DFT results

formula & symmetry & case & method & remark & result \\
\hline
gas-phase reaction NHCHCHNH → NHCHCHN + H & - & - & r²SCAN+rVV10//PBE0-D3(BJ) & - & molar enthalpy of reaction at 298 K 362.8 kJ/mol \\
SiFCH$_{3}$* on the Ni-terminated δ-Ni$_{2}$Si(100) surface (axes b < a < c) & - & - & rev-vdW-DF2 & - & shortest C–Ni bond length between adsorbate and surface 2.26 Å; shortest H–Ni bond length between adsorbate and surface 1.82 Å; shortest Si–Ni bond length between adsorbate and surface 2.20 Å; shortest Si(adsorbate)–Si(surface) bond length 2.88 Å; longest intra-adsorbate C-H bond length 1.14 Å; r(C–Si) within the adsorbate 1.91 Å \\
aqueous cleavage of the Ge-Si bond of GeH2-Si on an edge of a ten-atom cage cut from silicon and capped with H, as on a (100) face, with Si elsewhere (a cluster model of SiGe) by HF & - & 3 extra explicit H2O, [etchant] = 1 M, direct route, no adduct & LC-ωPBE-D3(BJ)/SMD//B3LYP-D4 & this method missed its lab check; ωB97M-V's barriers for Ge and SiGe are far above those from measured etch rates & activation free energy at 25 °C (largest rise from the reactants or any earlier minimum) 185.0 kJ/mol; log₁₀(k$_{TST}$/s⁻¹) per bond (25 °C, [etchant] = 1 M) -19.6 \\
third transition state of the Si-O cleavage reaction in the aqueous etching of SiO$_{2}$ by HF (modeled with the Si(OH)$_{2}$F-OSiH$_{3}$ cluster) & - & no further explicit waters, etchant at 1 mol/L, associative path; at this point: Si-O breaks & ωB97M-V/SMD//B3LYP-D4 & the vibrations don't confirm a saddle & Si-O Wiberg bond order (bond to the leaving group) 0.16; IAO atomic charge at the Si centre 2.03 e; IAO charge q(O) of the leaving atom -0.86 e \\
clean m-HfO$_{2}$($\bar{1}$11) & - & Si atom (in C3H10NSi; bonded to N and 3 C) of reacted SiMe3(NHSiMe3) (split into C3H9Si (on O) and C3H10NSi (on Hf)), adsorbate coverage of 0.76 per nm² & HSE06 ΔSCF on r²SCAN+rVV10 geometries & its lab check passed, but had no case like this; other products may be lower & Si 2p3/2 BE (vs. E$_{vac}$ of the adsorbate-free surface, one-point calibration to experiment) 105.16 eV \\
amorphous mixed oxide of indium, gallium and zinc in the atomic proportions 3:2:1 & - & Ga atom (neighbours O at 1.79, 1.83 and 1.87 Å; nearest metal Ga at 2.73 Å; 1.84 Å from the defect) with the most spin in its sphere at an O vacancy (charge +1; the missing O was bonded to 2 In and 2 Ga; nearest metals Ga at 1.8 Å, Ga at 1.9 Å, In at 2.2 Å, In at 2.4 Å and Ga at 3.5 Å) & HSE06 on r²SCAN geometries & a learned potential made the glass; this form is never the stable one in HSE06 & local s spin magnetization inside the PAW sphere 0.042 electrons; p-orbital spin population in the atom's PAW sphere 0.083 electrons; on-site d spin population (PAW sphere) 0.021 electrons \\
an O vacancy holding one H in amorphous InGaZnO4 of low density (5.53 g/cm³) & - & - & HSE06 (relaxed in HSE06) & a learned potential made the glass; not checked against measurements; leaves out levels buried in the valence band; some of its traps are shallow in r2SCAN, and may ionise in a larger cell & site-to-site spread (SD) of the occupied defect Kohn-Sham eigenvalue, charge state -1 0.37 eV \\
Sr$_{3}$Ti$_{2}$O$_{7}$ in the Ruddlesden-Popper structure & - & I4/mmm film, (001) orientation, biaxial strain of +1%, a ≤ b along the ideal Ruddlesden-Popper axes & PBEsol on r²SCAN+rVV10 geometries & not checked against measurements & mean Z*$_{aa}$(Sr) 2.43 e; ⟨Z*$_{bb}$⟩ of Sr 2.43 e; mean Z*$_{cc}$(Sr) 2.69 e; mean Z*$_{aa}$(Ti) 6.97 e; ⟨Z*$_{bb}$⟩ of Ti 6.97 e; mean Z*$_{cc}$(Ti) 5.95 e \\
CH$_{2}$CC adsorbed on the (010) surface of ScSi with mixed Sc/Si termination (lattice parameters c < a < b) & - & - & RPBE//rev-vdW-DF2 & the same calculation in rev-vdW-DF2 missed its lab check & formation energy w.r.t. CH$_{4}$(g) + H$_{2}$(g) 4.49 eV \\
IrAl & Pm$\bar{3}$m, No. 221 & (110) APB, nominal translation 1/2[1$\bar{1}$1], laterally offset from the ideal structure, under 3% out-of-plane compression, accounting for work against that fixed stress & DFT (r2SCAN) & this method missed its lab check & fault energy per unit area 836 mJ/m² \\
amorphous In-Ga-Zn oxide (In:Ga:Zn = 2:2:1) & - & In atom (bonded to 5 O; 3.78 Å from the defect) at interstitial H (charge -1; as a hydroxyl; nearest metals In at 2.6 Å, In at 2.8 Å, In at 2.9 Å, Ga at 3.0 Å and In at 3.1 Å) & DFT (r2SCAN) & not checked against measurements; a learned potential made the glass; the structure isn't a minimum in HSE06; metals trap two of the electrons, and in HSE06 such forms are almost never as stable as charge +1; includes a lasting rearrangement of the glass; without the cell's charged background, about 0.2 eV higher per unit of positive charge; with the core hole its sign may differ & initial-state ΔBE(In 1s) vs. the In mean in the defect-free film 0.15 eV; initial-state indium 1s core-electron binding energy minus that of the same atom without the defect 0.21 eV \\
ligand redistribution MoF$_{6}$(g) + AlH$_{3}$(g) → MoHF$_{5}$(g) + AlH$_{2}$F(g) & - & - & PW6B95-D3(BJ)//ωB97X-D3(BJ) & not checked against measurements & singlet TS enthalpy at 298 K with respect to the isolated reactants (step 1 of 2) -9.8 kJ/mol \\
(101) surface of α-cristobalite SiO$_{2}$ with a single-silanol density of 4.9 nm⁻² & - & etch step (*O)3Ti(OH) + HF(g) → (*O)3TiF + H2O(g) (HF replacing OH; Ti in place of the reacting Si atom), A$_{cell}$ = 1.63 nm² & r²SCAN+rVV10 & - & change in zero-point energy from isolated reactants to isolated products 0.02 eV \\
third transition state in the aqueous cleavage of the Si-O bond of SiF3-OPO(OH)2 (a cluster model of phosphosilicate glass) by HF with H3O⁺ & - & 3 further explicit waters, etchant at 1 mol/L, its parts already together, associative path; at this point: Si-O breaks & ωB97M-V/SMD//B3LYP-D4 & - & Si-O Wiberg bond order (bond to the leaving group) 0.04; IAO atomic charge at the Si centre 2.07 e; IAO charge q(O) of the leaving atom -0.98 e \\
S–Zn pair (neutral atoms, isolated) & - & vs. E$_{cm}$, classical scattering on the repulsive part of V(r), lowest state found & scalar-relativistic PBE0 & not checked against measurements & momentum-transfer cross section at 100 eV 3.05 Å²; momentum-transfer cross section at 300 eV 1.81 Å²; momentum-transfer cross section at 1000 eV 0.958 Å²; momentum-transfer cross section at 3000 eV 0.452 Å² \\
the reaction Ru(CH2CHCHCH2)* → Ru* + CH2CHCHCH2* on Ru(10-15) & - & - & RPBE//rev-vdW-DF2 & this method puts whole depositions too far uphill & reaction energy for separately adsorbed reactants and products -0.21 eV \\
an adatom of Sb on free-standing monolayer 1T-SnS2 & - & - & dielectric-dependent range-separated hybrid r²SCAN & such values missed their lab check & double donor level (2+/+) above E$_{v}$ 1.20 eV; double donor level (2+/+) below E$_{c}$ 2.39 eV; vacuum-aligned ε(+2/+1) -6.83 eV; acceptor level (0/-) above E$_{v}$ 3.06 eV; acceptor level (0/-) below E$_{c}$ 0.52 eV; vacuum-aligned ε(0/-1) -4.97 eV \\
O vacancy near the amorphous HfO$_{2}$/amorphous InGaZn$_{4}$O$_{7}$ interface & - & within non-crystalline HfO$_{2}$, 1.0 Å from interface no. 1 & TASK & one site in one model; a metastable level in HSE06; the same calculation in HSE06 missed its lab check & thermodynamic transition level ε(+1/0) relative to the valence band maximum of amorphous InGaZn$_{4}$O$_{7}$ 2.02 eV \\
free-standing 2H-MoS$_{2}$ monolayer containing Ta_Mo beside V_S & - & - & hybrid DFT (HSE06) & the spin is unsure; such sites, shapes and spins missed their lab check & net magnetic moment from spin at q = +1 2 μ_B \\
the aqueous cleavage of the Si-Cl bond of SiH3-Cl by F⁻ & - & 3 further explicit waters, etchant at 1 mol/L, associative path & ωB97M-V/SMD//B3LYP-D4 & this method missed its lab check; no saddle was found, so a constrained structure stands in for it; in ωB97M-V/SMD it lies below a neighboring minimum, so is no barrier from that side & Gibbs energy of activation Δ‡G for TS1 measured from the isolated reactants (formation of the Si-F bond, 25 °C) 28.6 kJ/mol \\
OSG network (SiCOH) of composition Si$_{32}$C$_{16}$O$_{48}$H$_{32}$ whose bridging units are 25% CH$_{2}$ & - & reaction Si-O + H2 → Si-H + H-O of one molecule with one Si-O bond, one bond chosen as representative, 1.63 Å long, coordination 4 O at the attacked Si and 2 Si at the leaving O, angle at that O 144° & rev-vdW-DF2 on r²SCAN+rVV10 geometries & barely checked against measurements; the glass is a bond-switching model; probably about 0.2 eV too low, to judge by coupled cluster on molecules & TS energy (relative to the isolated molecule and bare glass) 2.77 eV; activation energy relative to the molecule's lowest-energy state next to the bond 2.88 eV \\
BaPb$_{3}$ & R$\bar{3}$m, No. 166 & r²SCAN geometry & r²SCAN + Boltzmann transport with a constant mean free path & this method missed its lab check; the bands' parts of the mean Hall coefficient nearly cancel, so unequal scattering could change even its sign; so anisotropic that a polycrystal's value can lie far from the mean & apparent carrier conc. n$_{Hall}$ at 295 K (from magnitude of avg. R$_{H}$) 1.26 ×10²² cm⁻³; Hall mobility at 295 K normalized to a 1 nm mean free path 2.30 cm²/(V s) \\
amorphous mixed oxide of indium, gallium and zinc in the atomic proportions 2:1:1 & - & O atom (bonded to 2 In and 1 Ga; 2.99 Å from the defect) at an O vacancy (charge +2; the missing O was bonded to 3 In and 1 Zn; nearest metals In at 2.1 Å, In at 2.4 Å, Zn at 2.5 Å, In at 2.8 Å and Zn at 3.1 Å) & HSE06 on r²SCAN geometries & such values missed their lab check; a learned potential made the glass; includes a lasting rearrangement of the glass & C_Q(¹⁷O) 5.11 MHz \\
gas-phase reaction Nb(NtBu)(OtBu)3 → Nb(NtBu)(OtBu)2 + OtBu & - & - & a collision-limit estimate on ωB97M(2)//PBE0-D3(BJ) & not checked against measurements & log₁₀ of the upper-bound high-pressure-limit rate coefficient in s⁻¹ at 200 °C -29.3; log₁₀ of the upper-bound high-pressure-limit rate coefficient in s⁻¹ at 300 °C -20.4; log₁₀ of the upper-bound high-pressure-limit rate coefficient in s⁻¹ at 400 °C -14.1 \\